First-principles data

When the C-H pair (interstitial C and interstitial H) in iridium (Ir) (Fm3̄m) (supercell with 108 lattice sites) is calculated with PBEsol on rescaled r2SCAN geometries (remark: not checked against measurements), the maximum binding energy among the configurations examined (attraction positive) is -0.018 eV. When one W atom on suspended single-layer 1H-TaS₂ containing one Ta vacancy is calculated with RPBE on rev-vdW-DF2 geometries (remark: the same calculation in r2SCAN+rVV10 missed its lab check), the adsorption energy at the most stable site, relative to the isolated atom (positive = bound) is 12.36 eV and the energy of the lowest-energy site referenced to the adatom on the pristine sheet is -7.31 eV. We ran r2SCAN+rVV10 on one K adatom on freestanding monolayer h-BN with a ring vacancy of six atoms whose 6 edge atoms each bear one H (remark: this method missed its lab check) and found that its adsorption energy at the most stable site, relative to the isolated atom (positive = bound) is 0.23 eV, its relative energy of the permeation transition state (reference: isolated atom) is 1.40 eV, its energy of the K atom at its global minimum site, bulk K as reference is 0.69 eV, its transition-state energy of through-layer migration, bulk potassium as reference is 2.33 eV, its energy of the lowest-energy site referenced to the adatom on the pristine sheet is -0.03 eV and its transition-state energy for passing through the sheet, relative to an adatom on the pristine sheet is 1.60 eV. When the Mg-Cl pair (Mg on Cu's site and Cl on Cu's site) in Cu (Fm-3m) (108-site supercell, 3.57 Å apart, on lattice sites 3.57 Å apart, sharing 4 host neighbours) is calculated with RPBE on rescaled r2SCAN geometries (remark: the same calculation in r2SCAN missed its lab check on indium's pairs in Cu and Ag), the binding energy (positive for attraction) is -0.019 eV. We ran rev-vdW-DF2 on one Na atom on defect-free freestanding single-layer 1H-NbS₂ (remark: the same calculation in r2SCAN+rVV10 missed its lab check) and found that its adsorption energy at the most stable site, relative to the isolated atom (positive = bound) is 3.19 eV, its relative energy of the permeation transition state (reference: isolated atom) is 2.52 eV, its energy of the Na atom at its global minimum site, bulk Na as reference is -2.17 eV and its transition-state energy of through-layer migration, bulk sodium as reference is 3.54 eV. We ran RPBE on rescaled r2SCAN geometries on the Ru-N pair (Ru on Al's site and interstitial N) in Al (Fm-3m) (108-site supercell) (remark: not checked against measurements; takes r2SCAN's k-mesh correction, which is too large for this functional; may not be converged with the k-mesh) and found that its maximum binding energy among the configurations examined (attraction positive) is 0.086 eV. When a lone nickel (Ni) atom on free-standing monolayer h-BN with an isolated B vacancy, lattice stretched 6% in both in-plane directions is calculated with RPBE on r2SCAN+rVV10 geometries (remark: the same calculation in r2SCAN+rVV10 missed its lab check), the adsorption energy at the most stable site, relative to the isolated atom (positive = bound) is 7.33 eV and the energy of the lowest-energy site referenced to the adatom on the pristine sheet is -6.45 eV. We ran RPBE on rescaled r2SCAN geometries on the H-N pair (interstitial H and interstitial N) in tantalum (Ta) (Im3̄m) (pair at 2.13 Å in a cell of 108 lattice sites, bridged by 3 host atoms, 4 Ta in the first shell of H, 6 in that of N) (remark: not checked against measurements) and found that its binding energy (positive for attraction) is -0.458 eV. We ran rev-vdW-DF2 on r2SCAN+rVV10 geometries on Fe adatom on a free-standing 1T-PtSe₂ monolayer with a nearest-neighbour Se divacancy across the layer, one vacancy in the top and one in the bottom face (remark: the same calculation in r2SCAN+rVV10 missed its lab check) and found that its adsorption energy at the most stable site, relative to the isolated atom (positive = bound) is 4.49 eV, its relative energy of the permeation transition state (reference: isolated atom) is -3.86 eV, its energy of the lowest-energy site referenced to the adatom on the pristine sheet is -2.27 eV and its transition-state energy for passing through the sheet, relative to an adatom on the pristine sheet is -1.63 eV. When one Mn adatom on freestanding monolayer h-BN with a ring vacancy of six atoms is calculated with RPBE on r2SCAN+rVV10 geometries (remark: the same calculation in r2SCAN+rVV10 missed its lab check), the adsorption energy at the most stable site, relative to the isolated atom (positive = bound) is 4.54 eV and the energy of the lowest-energy site referenced to the adatom on the pristine sheet is -4.61 eV. We ran RPBE on r2SCAN+rVV10 geometries on single Re atom on suspended single-layer 1H-MoS₂ with one V_S in the top face (remark: the same calculation in r2SCAN+rVV10 missed its lab check; a second code binds it more weakly; a lower state that displaces an atom of the sheet isn't counted) and found that its adsorption energy at the most stable site, relative to the isolated atom (positive = bound) is 3.61 eV. We ran RPBE on r2SCAN+rVV10 geometries on one potassium atom on free-standing monolayer 1H-MoTe₂ with oxygen in place of one tellurium of the upper face (remark: the same calculation in r2SCAN+rVV10 missed its lab check) and found that its adsorption energy at the most stable site, relative to the isolated atom (positive = bound) is 1.49 eV, its relative energy of the permeation transition state (reference: isolated atom) is 3.62 eV, its energy of the lowest-energy site referenced to the adatom on the pristine sheet is -0.67 eV and its transition-state energy for passing through the sheet, relative to an adatom on the pristine sheet is 4.44 eV. We ran rev-vdW-DF2 on r2SCAN+rVV10 geometries on single Al atom on freestanding graphene containing a C monovacancy at 6% biaxial tension (remark: the same calculation in r2SCAN+rVV10 missed its lab check) and found that its adsorption energy at the most stable site, relative to the isolated atom (positive = bound) is 7.78 eV and its energy of the lowest-energy site referenced to the adatom on the pristine sheet is -6.19 eV. When single iridium adatom on an unsupported perfect monolayer of h-BN is calculated with RPBE on r2SCAN+rVV10 geometries (remark: the same calculation in r2SCAN+rVV10 missed its lab check), the adsorption energy at the most stable site, relative to the isolated atom (positive = bound) is 0.23 eV and the relative energy of the permeation transition state (reference: isolated atom) is 4.77 eV. We ran PBEsol on rescaled r2SCAN geometries on the N-N pair (interstitial N) in ruthenium (Ru) (P6₃/mmc) (96-site cell, pair separation 2.59 Å, 2 common host neighbours, 6 Ru neighbours for each N) (remark: not checked against measurements) and found that its binding energy (positive for attraction) is -0.316 eV. When Cu adatom on a free-standing 1T-ZrS₂ monolayer containing a single top-layer S vacancy is calculated with HSE06+rVV10 on r2SCAN+rVV10 geometries (remark: the same calculation in r2SCAN+rVV10 missed its lab check), the adsorption energy at the most stable site, relative to the isolated atom (positive = bound) is 2.97 eV, the relative energy of the permeation transition state (reference: isolated atom) is -1.47 eV, the energy of the lowest-energy site referenced to the adatom on the pristine sheet is -0.27 eV and the transition-state energy for passing through the sheet, relative to an adatom on the pristine sheet is 1.23 eV.